DFT results

crystal & system & theory & remark & log10 of the forward rate constant (s⁻¹) at 25 °C, starting from the adsorbed reactant & log10 of the forward rate constant (s⁻¹) at 250 °C, starting from the adsorbed reactant & log10 of the forward rate constant (s⁻¹) at 600 °C, starting from the adsorbed reactant \\
\hline
α-cristobalite SiO2(101) with 4.9 single silanols per nm² & etch step (*O)3TiF + HF(g) + H2O(g) → (*O)2TiF2···*OH + H2O(g) (HF adding across the Ti-O back bond, with H2O as the proton's relay; Ti in place of the reacting Si atom), 1.63 nm² cell & transition-state theory on rev-vdW-DF2//r2SCAN+rVV10 & r2SCAN+rVV10 missed its lab check on barriers; a lower adsorbed state, with the proton already passed, may exist; the products lie above the transition state & 9.3 & 10.7 & 11.4 \\